DFT results

r²SCAN+D4 predicts that Lu$_{5}$Si$_{3}$O (space group Fmmm, no. 69) has a mean density of states in a window of roughly ±0.4 eV centred on E$_{F}$ of 0.560 states/eV per atom.

LC-ωPBE predicts that SnPdS (space group Pca2$_{1}$, no. 29) has a theoretical largest energy gap near the Fermi level of 3.779 eV and a theoretical E$_{gap}$ (HOMO-LUMO) of 3.779 eV.

HSE06 predicts that the (110) face of zinc oxide (ZnO) (space group I4/m, no. 87) (5.8 Å thick film) has an IP of 6.70 eV. Experimentally, ZnO (P63mc) has an ionisation energy of 7.82 eV (photoemission threshold).

SevenNet-l3i5 (machine-learned potential) predicts that a neutral Ta-on-Mo antisite (site 5 of 5) in TaWMo5 (space group I4mm) (35-atom cell, from the pure elements) has a defect formation energy of -0.17 eV.

PET-OMat-S (machine-learned potential) gives the (101) face of PtFeHf$_{4}$ (space group P4/mcc, no. 124) (8.3 Å thick film) a surface energy σ of 1.74 J/m².

r²SCAN predicts that a neutral missing Ag atom (v$_\text{Ag}$) (next to 6 Ca and 3 Sr) in Ag$_{2}$Ca$_{4}$Sr (space group P2$_{1}$/m, no. 11) (pure-element reservoirs, 28-atom supercell) has a defect formation energy of 1.02 eV.

r²SCAN+SOC gives a neutral N interstitial in Y9Al3N2 (space group P-3m1) (28-atom cell) a mean density of states in a window of roughly ±0.4 eV centred on E$_{F}$ of 0.524 states/eV per atom.

sX-LDA gives the (11$\bar{2}$0) face of CaSrNF (space group R3m, no. 160) (7.2 Å thick film) a theoretical E$_{gap}$ of 1.01 eV.